Calculations on surface decomposition of CH₃C(CH)NCH* to CH₂C(CH)NCH* + H* on the Si termination of CoSi₂(111) with harmonic transition-state theory on RPBE//rev-vdW-DF2 yield a log10(k1/s⁻¹), forward step, T = 200 °C of 1.3, a log10(k1/s⁻¹), forward step, T = 300 °C of 3.3, a log10(k1/s⁻¹), forward step, T = 400 °C of 4.7 and a log10(k_rev/s⁻¹) at 300 °C, per site at unit coverages of 7.0.
Calculations on the reaction PhEt* + O* → cyclo[C(CHCH3)CHCHCHCHCH]* + OH* on Mo(111) (PhEt: ethylbenzene) with harmonic transition-state theory on r2SCAN+rVV10//rev-vdW-DF2 (remark: the same calculation in rev-vdW-DF2 missed its lab check on barriers) yield a log10 of the forward rate coefficient in s⁻¹ per surface site at 200 °C, for unit coverages of the reactants of 6.2, a log10 of the forward rate coefficient in s⁻¹ per surface site at 300 °C, for unit coverages of the reactants of 7.4, a log10 of the forward rate coefficient in s⁻¹ per surface site at 400 °C, for unit coverages of the reactants of 8.2 and a log10(k_rev/s⁻¹) at 300 °C, per site at unit coverages of 8.6.
With harmonic transition-state theory on r2SCAN+rVV10//rev-vdW-DF2, we obtain for *HCO → *CO + *H over Rh(111) (remark: the same calculation in rev-vdW-DF2 missed its lab check on barriers; the slab's lower magnetic state isn't used) a log10(k1/s⁻¹), forward step, T = 200 °C of 10.7, a log10(k1/s⁻¹), forward step, T = 300 °C of 11.2, a log10(k1/s⁻¹), forward step, T = 400 °C of 11.5 and a log10(k_rev/s⁻¹) at 300 °C, per site at unit coverages of -0.2.
Calculations on MoCl₂* → MoCl* + Cl* on the Si-terminated tetragonal MoSi₂(112) surface with harmonic transition-state theory on RPBE//rev-vdW-DF2 yield a log10(k1/s⁻¹), forward step, T = 200 °C of 5.4, a log10(k1/s⁻¹), forward step, T = 300 °C of 6.7, a log10(k1/s⁻¹), forward step, T = 400 °C of 7.6 and a log10(k_rev/s⁻¹) at 300 °C, per site at unit coverages of 2.7.
With harmonic transition-state theory on r2SCAN+rVV10//rev-vdW-DF2, we obtain for Ir(CH₂CHCH₂)* + H* -> Ir* + CH₃CHCH₂* on iridium(211) (remark: the same calculation in rev-vdW-DF2 missed its lab check on barriers; only an estimate, as no saddle converged) a log10 of the forward rate coefficient in s⁻¹ per surface site at 200 °C, for unit coverages of the reactants of 1.5, a log10 of the forward rate coefficient in s⁻¹ per surface site at 300 °C, for unit coverages of the reactants of 3.5, a log10 of the forward rate coefficient in s⁻¹ per surface site at 400 °C, for unit coverages of the reactants of 4.9 and a log10(k_rev/s⁻¹) at 300 °C, per site at unit coverages of 10.3.
With harmonic transition-state theory on optB88-vdW//rev-vdW-DF2, we obtain for cleavage of hydrogen from surface-bound SiH₂, with SiH and H both staying adsorbed, on C54-TiSi₂(111) terminated by silicon (remark: the same calculation in rev-vdW-DF2 missed its lab check on barriers; the surface itself rearranges) a log10(k1/s⁻¹), forward step, T = 200 °C of 8.1, a log10(k1/s⁻¹), forward step, T = 300 °C of 8.9, a log10(k1/s⁻¹), forward step, T = 400 °C of 9.4 and a log10(k_rev/s⁻¹) at 300 °C, per site at unit coverages of 9.3.
Calculations on the reaction Ru(CH2CHCHCH2)(PhEt)* + O* → Ru(PhEt)* + CH2CHCHCH2O* on Ru(0001) (PhEt: ethylbenzene) with harmonic transition-state theory on rev-vdW-DF2 (remark: this method missed its lab check on barriers; only an estimate, as no saddle converged) yield a log10 of the forward rate coefficient in s⁻¹ per surface site at 200 °C, for unit coverages of the reactants of -7.1, a log10 of the forward rate coefficient in s⁻¹ per surface site at 300 °C, for unit coverages of the reactants of -3.6, a log10 of the forward rate coefficient in s⁻¹ per surface site at 400 °C, for unit coverages of the reactants of -1.1 and a log10(k_rev/s⁻¹) at 300 °C, per site at unit coverages of -1.6.
With harmonic transition-state theory on rev-vdW-DF2, we obtain for the reaction SiCl2CH3* → SiClCH3* + Cl* on Si-terminated ZrSi2(021) (axes c < a < b) (remark: this method missed its lab check on barriers; the barrier may be too low, as DFT didn't follow the whole path) a log10(k1/s⁻¹), forward step, T = 200 °C of 8.5, a log10(k1/s⁻¹), forward step, T = 300 °C of 9.2, a log10(k1/s⁻¹), forward step, T = 400 °C of 9.7 and a log10(k_rev/s⁻¹) at 300 °C, per site at unit coverages of 4.3.